DFT results

## Ba4ZrTi3O12 (space group I4mm), Ti 2p3/2 core level
hybrid DFT (HSE06) results
binding energy from the valence band top: 455.54 eV

## VY$_2$O$_5$ (space group #15), Y 3d core-level photoemission, reference: yttrium, in space group 194
DFT (r2SCAN) results
binding energy from the valence band top: 157.59 eV
binding energy shift: 1.79 eV
initial state part of the shift: -0.41 eV
screening part of the shift: 2.20 eV

## rhombohedral BiFeO3 (space group R3c), O 1s core level, reference: IrO2, in space group 136
DFT (r2SCAN) results
binding energy from the valence band top: 528.14 eV
binding energy shift: -1.86 eV
initial state part of the shift: -2.46 eV
screening part of the shift: 0.60 eV

## chalcopyrite silver indium selenide (space group #122), In 3d5/2 core-level photoemission
hybrid DFT (HSE06) results
binding energy from the valence band top: 441.55 eV

## SnPtS (space group #29), Sn 3d5/2 core-level photoemission
hybrid DFT (HSE06) results
binding energy from the valence band top: 481.97 eV

## Sr2MgGe2O7 (space group P-421m), Mg 2p core level, reference: magnesium, in space group 194
DFT (r2SCAN) results
binding energy from the valence band top: 46.95 eV
binding energy shift: -2.55 eV
initial state part of the shift: -5.02 eV
screening part of the shift: 2.47 eV

## beta-GaSe (space group P63/mmc), Se 3d core level, reference: 2H-NbSe2, in space group 194
DFT (r2SCAN) results
binding energy from the valence band top: 54.26 eV
binding energy shift: 1.16 eV
initial state part of the shift: 0.50 eV
screening part of the shift: 0.67 eV

## Sn4(C2O4)(PO4)2 (space group P21/c), O 1s core level
hybrid DFT (HSE06) results
binding energy from the valence band top: 529.39 eV

## Nb$_3$TaLi$_4$O$_{12}$ (space group #146), Ta 4f7/2 core-level photoemission
hybrid DFT (HSE06) results
binding energy from the valence band top: 22.25 eV

## Li2O (space group Pnma), Li 1s core level, reference: lithium, in space group 229
DFT (r2SCAN) results
binding energy from the valence band top: 53.00 eV
binding energy shift: -1.70 eV
initial state part of the shift: -3.93 eV
screening part of the shift: 2.23 eV

## HgAg$_4$Ge$_2$S$_7$ (space group #9), Hg 4f core-level photoemission, reference: mercury, in space group 166
DFT (r2SCAN) results
binding energy from the valence band top: 99.80 eV
binding energy shift: -0.10 eV
initial state part of the shift: -0.76 eV
screening part of the shift: 0.66 eV

## ScSb$_3$Te$_6$ (space group #166), Te 3d5/2 core-level photoemission
hybrid DFT (HSE06) results
binding energy from the valence band top: 569.05 eV

## Y5Mo2O12 (space group C2/m), Y 3d5/2 core level
hybrid DFT (HSE06) results
binding energy from the valence band top: 155.44 eV

## tantalum oxyphosphate (TaO(PO$_4$)) (space group #62), P 2p3/2 core-level photoemission
hybrid DFT (HSE06) results
binding energy from the valence band top: 130.58 eV

## Ba$_4$P$_2$O (space group #64), O 1s core-level photoemission
hybrid DFT (HSE06) results
binding energy from the valence band top: 527.45 eV

## M'-LuTaO4 (space group P2/c), O 1s core level, reference: IrO2, in space group 136
DFT (r2SCAN) results
binding energy from the valence band top: 527.95 eV
binding energy shift: -2.05 eV
initial state part of the shift: -3.67 eV
screening part of the shift: 1.62 eV

## barium zinc fluoride (BaZnF$_4$) (space group #36), Zn 2p3/2 core-level photoemission
hybrid DFT (HSE06) results
binding energy from the valence band top: 1015.62 eV

## wurtzite-derived zinc silicon nitride, Zn 2p core-level photoemission, reference: zinc, in space group 194
DFT (r2SCAN) results
binding energy from the valence band top: 1020.06 eV
binding energy shift: -1.74 eV
initial state part of the shift: -3.30 eV
screening part of the shift: 1.56 eV

## grattarolaite (Fe$_3$O$_7$P), O 1s core-level photoemission
hybrid DFT (HSE06) results
binding energy from the valence band top: 527.17 eV

## Bi3CuO6 (space group P2/m), Bi 4f core level, reference: bismuth, in space group 166
DFT (r2SCAN) results
binding energy from the valence band top: 157.22 eV
binding energy shift: 0.22 eV
initial state part of the shift: -0.79 eV
screening part of the shift: 1.01 eV

## VNbO$_4$ (space group #109), O 1s core-level photoemission
r²SCAN+U results
binding energy from the valence band top: 529.36 eV

## ordered In$_{0.875}$Ga$_{0.125}$P (space group #216), Ga 2p3/2 core-level photoemission
hybrid DFT (HSE06) results
binding energy from the valence band top: 1113.64 eV

## GaBiTeCl$_4$ (space group #82), Cl 2p core-level photoemission, reference: BiOCl, in space group 129
DFT (r2SCAN) results
binding energy from the valence band top: 196.88 eV
binding energy shift: 1.38 eV
initial state part of the shift: 0.95 eV
screening part of the shift: 0.44 eV

## clinopyroxene zinc metasilicate (space group #15), Si 2p3/2 core-level photoemission
hybrid DFT (HSE06) results
binding energy from the valence band top: 98.65 eV

## strontium bismuth tantalate (SrBi$_2$Ta$_2$O$_9$) (space group #139), O 1s core-level photoemission, reference: IrO2, in space group 136
DFT (r2SCAN) results
binding energy from the valence band top: 528.07 eV
binding energy shift: -1.93 eV
initial state part of the shift: -3.10 eV
screening part of the shift: 1.17 eV

## ordered Sn$_{0.5}$Ge$_{0.5}$Te (space group #6), Ge 3d core-level photoemission, reference: germanium, in space group 227
DFT (r2SCAN) results
binding energy from the valence band top: 30.16 eV
binding energy shift: 0.80 eV
initial state part of the shift: 0.85 eV
screening part of the shift: -0.05 eV

## MgCa$_3$O$_4$ (space group #47), Ca 2p core-level photoemission, reference: calcium, in space group 225
DFT (r2SCAN) results
binding energy from the valence band top: 343.33 eV
binding energy shift: -2.87 eV
initial state part of the shift: -5.42 eV
screening part of the shift: 2.55 eV

## BaCu2O2 (space group I41/amd), O 1s core level
hybrid DFT (HSE06) results
binding energy from the valence band top: 527.99 eV

## CaTiF6 (space group Fm-3m), Ti 2p3/2 core level
hybrid DFT (HSE06) results
binding energy from the valence band top: 455.98 eV

## Zn2Ti3O8 (space group P4332), Ti 2p3/2 core level
hybrid DFT (HSE06) results
binding energy from the valence band top: 455.00 eV

## Al$_2$InN$_3$ (space group #36), N 1s core-level photoemission, reference: TiN, in space group 225
DFT (r2SCAN) results
binding energy from the valence band top: 394.73 eV
binding energy shift: -2.44 eV
initial state part of the shift: -3.52 eV
screening part of the shift: 1.08 eV

## chalcopyrite magnesium silicon phosphide, Si 2p3/2 core-level photoemission
hybrid DFT (HSE06) results
binding energy from the valence band top: 99.44 eV